DFT results

According to r2SCAN+rVV10, Cd4(SH)S3Br (P21/m) has a heat of formation of -0.72 eV/atom.

According to DFT (r2SCAN), Na2CeHgF8 (P4/nmm) has a heat of formation of -3.09 eV/atom.

According to r2SCAN+rVV10, Be2SnSiAs4 (Pc) has a heat of formation of -0.25 eV/atom.

At the r2SCAN+rVV10 level, GeSi2C3 (Cmc21) shows a heat of formation of -0.10 eV/atom.

At the DFT (r2SCAN) level, hexagonal Sc3In shows a heat of formation of -0.38 eV/atom.

According to DFT (r2SCAN), Ti6IrSi (Pm-3) has a heat of formation of -0.53 eV/atom.

At the DFT (r2SCAN) level, TiW2Au (P42/mmc) shows a heat of formation of 0.13 eV/atom.

At the DFT (r2SCAN) level, Th3(BO3)4 (I-43d) shows a heat of formation of -3.07 eV/atom.

At the DFT (r2SCAN) level, Zr10Te11 (R3m) shows a heat of formation of -1.02 eV/atom.

According to r2SCAN+U, LiNi16IrO18 (Cm) has a heat of formation of -1.22 eV/atom.

At the DFT (r2SCAN) level, LiPr2Ni2 (Cmmm) shows a heat of formation of -0.16 eV/atom.

According to DFT (r2SCAN), Sc3Bi2Se (Fddd) has a heat of formation of -1.13 eV/atom.

At the DFT (r2SCAN) level, Ba3NiO4 (Cmcm) shows a heat of formation of -2.36 eV/atom.

At the r2SCAN+rVV10 level, Mg3Se2S (I-4m2) shows a heat of formation of -1.51 eV/atom.

At the DFT (r2SCAN) level, AgCu2NbTe4 (P-42m) shows a heat of formation of -0.35 eV/atom.

At the DFT (r2SCAN) level, NaLiZn4Ta4F30 (P2/c) shows a heat of formation of -3.19 eV/atom.